Compound & Case & Theory & Remark & Result \\
\hline
the fcc Rh(111) / about 10 Å of melt-quenched Ta3SiN2 / fcc Rh(111) junction & the lowest in energy of 3 small samples, listed from the bottom up, close-packed rows parallel, the two leads aligned & LAK + Landauer transport & the same calculation in r2SCAN missed its lab check on sharp joins of pure metals; a learned potential made the glass & specific resistance 3.38 fΩ m²; mean electron reflection probability 88.4 %; Landauer conductance per area 0.2611 ×10¹⁵ S/m² \\
C54 TiSi2(001) / CsCl-type IrAl(110) junction & listed from the bottom up, matched at 5:8 surface cells, strained by up to 1.2%, each crystal's close-packed rows turned from the last one's by 23°, with a the shortest axis and c the longest & LAK + Landauer transport & the same calculation in r2SCAN missed its lab check on sharp joins of pure metals; an idealized interface & specific resistance 7.34 fΩ m²; mean electron reflection probability (incident from the lower TiSi2) 81.2 %; mean electron reflection probability (incident from the upper IrAl) 64.7 %; Landauer conductance per area 0.09941 ×10¹⁵ S/m² \\
Σ9(111)/($\bar{1}$$\bar{1}$5)[1$\bar{1}$0] asymmetric tilt GB in fcc Ir & - & r2SCAN + Landauer transport & this method missed its lab check & specific resistance 0.516 fΩ m²; mean electron reflection probability (incident from the (111) grain) 48.4 %; mean electron reflection probability (incident from the (-1-15) grain) 52.2 %; Landauer conductance per area 0.9744 ×10¹⁵ S/m² \\
(104)/[010] STGB in C11b WSi$_2$ & - & PBEsol + Landauer transport & the same calculation in r2SCAN missed its lab check on pure metals' clean boundaries; sensitive to the cell, as the crystal has few channels; may not be converged & specific resistance 9.58 fΩ m²; mean electron reflection probability 61.9 %; Landauer conductance per area 0.06465 ×10¹⁵ S/m² \\
(111)/(010) interphase boundary between fcc copper and FeB-structure HfSi & listed from the bottom up, matched at 12:2 surface cells, strained by up to 2.3%, each crystal's close-packed rows turned from the last one's by 1° & PBEsol + Landauer transport & the same calculation in r2SCAN missed its lab check on sharp joins of pure metals; an idealized interface & specific resistance 4.49 fΩ m²; mean electron reflection probability (incident from the lower Cu) 86.7 %; mean electron reflection probability (incident from the upper HfSi) 45.7 %; Landauer conductance per area 0.1475 ×10¹⁵ S/m² \\
asymmetric 45.0° grain boundary (4 -4 1)/(-1 -14 10) (Σ99) in fluorite CoSi2 & - & LAK + Landauer transport & the same calculation in r2SCAN missed its lab check on pure metals' clean boundaries & specific resistance 2.34 fΩ m²; mean electron reflection probability (incident from the (4 -4 1) grain) 65.1 %; mean electron reflection probability (incident from the (-1 -14 10) grain) 64.9 %; Landauer conductance per area 0.2777 ×10¹⁵ S/m² \\
the hcp Ru(0001) / Zr-terminated P6/mmm Zr4Al3(10-10) junction & listed from the bottom up, matched at 14:3 surface cells, strained by up to 2.3%, close-packed rows parallel & r2SCAN + Landauer transport & this method missed its lab check on sharp joins of pure metals; an idealized interface; a lower structure may exist & specific resistance 3.19 fΩ m²; mean electron reflection probability (incident from the lower Ru) 88.0 %; mean electron reflection probability (incident from the upper Zr4Al3) 40.5 %; Landauer conductance per area 0.2012 ×10¹⁵ S/m² \\
asymmetric 61.9° grain boundary (1 -5 5)/(-7 -1 1) (Σ17) in fcc Au & - & r2SCAN + Landauer transport & this method missed its lab check & specific resistance 0.192 fΩ m²; mean electron reflection probability (incident from the (1 -5 5) grain) 15.2 %; mean electron reflection probability (incident from the (-7 -1 1) grain) 13.8 %; Landauer conductance per area 0.7560 ×10¹⁵ S/m² \\
Σ17 (410)[001] symmetric tilt grain boundary in CsCl-type RhAl & - & PBEsol + Landauer transport & the same calculation in r2SCAN missed its lab check on pure metals' clean boundaries & specific resistance 1.74 fΩ m²; mean electron reflection probability 45.0 %; Landauer conductance per area 0.2583 ×10¹⁵ S/m² \\
the fcc Ir(111) / about 15 Å of melt-quenched TiN / fcc Ir(111) junction & the lowest in energy of 3 small samples, listed from the bottom up, close-packed rows parallel, the two leads aligned & r2SCAN + Landauer transport & this method missed its lab check on sharp joins of pure metals; a learned potential made the glass & specific resistance 7.74 fΩ m²; mean electron reflection probability 93.6 %; Landauer conductance per area 0.1210 ×10¹⁵ S/m² \\
bcc Mo(001)/Cl (6.7 atoms/nm²)/bcc Mo(001) interface & listed from the bottom up, close-packed rows parallel & PBEsol + Landauer transport & the same calculation in r2SCAN missed its lab check on sharp joins of pure metals; an idealized interface & specific resistance 1.19 fΩ m²; mean electron reflection probability 60.4 %; Landauer conductance per area 0.5052 ×10¹⁵ S/m² \\
Ir (fcc)/NbSi$_2$ (C40) interface in the (111)/(0001) orientation & listed from the bottom up, matched at 3:1 surface cells, strained by up to 0.9%, close-packed rows parallel & PBEsol + Landauer transport & the same calculation in r2SCAN missed its lab check on sharp joins of pure metals; an idealized interface & specific resistance 2.22 fΩ m²; mean electron reflection probability (incident from the lower Ir) 86.4 %; mean electron reflection probability (incident from the upper NbSi2) 28.3 %; Landauer conductance per area 0.2578 ×10¹⁵ S/m² \\
the bcc W(110) / 7 Cl atoms per nm² / fcc Cu(111) junction & listed from the bottom up, matched at 14:18 surface cells, strained by up to 1.3%, each crystal's close-packed rows turned from the last one's by 6° & PBEsol + SOC + Landauer transport & the same calculation in r2SCAN missed its lab check on sharp joins of pure metals; an idealized interface & specific resistance 2.97 fΩ m²; mean electron reflection probability (incident from the lower W) 67.3 %; mean electron reflection probability (incident from the upper Cu) 78.0 %; Landauer conductance per area 0.2449 ×10¹⁵ S/m² \\
CsCl-type RuAl(110) / 4 atomic planes of Mo2N (fcc metal with ordered N in half of its octahedral holes)(001) / CsCl-type RuAl(110) junction & listed from the bottom up, matched at 7:5:7 surface cells, strained by up to 1.2%, each crystal's close-packed rows turned from the last one's by 9° then 9° & LAK + Landauer transport & the same calculation in r2SCAN missed its lab check on sharp joins of pure metals; an idealized interface & specific resistance 4.04 fΩ m²; mean electron reflection probability 84.5 %; Landauer conductance per area 0.2092 ×10¹⁵ S/m² \\
asymmetric 35.4° grain boundary (1 -4 1)/(-11 -4 5) (Σ27) in CsCl-type OsAl & - & LAK + Landauer transport & the same calculation in r2SCAN missed its lab check on pure metals' clean boundaries & specific resistance 1.97 fΩ m²; mean electron reflection probability (incident from the (1 -4 1) grain) 71.7 %; mean electron reflection probability (incident from the (-11 -4 5) grain) 72.3 %; Landauer conductance per area 0.3664 ×10¹⁵ S/m² \\
aluminum replacing ruthenium at an asymmetric Σ27 (1 $\bar{4}$ 1)/($\bar{1}$1 $\bar{4}$ 5) grain boundary with 35.4° misorientation in CsCl-structured RuAl & lowest arrangement found, 1.77 antisite atoms per nm² & r2SCAN + Landauer transport & this method missed its lab check on pure metals' clean boundaries & specific resistance 1.59 fΩ m²; mean electron reflection probability (incident from the (1 -4 1) grain) 67.4 %; mean electron reflection probability (incident from the (-11 -4 5) grain) 68.6 %; Landauer conductance per area 0.4266 ×10¹⁵ S/m² \\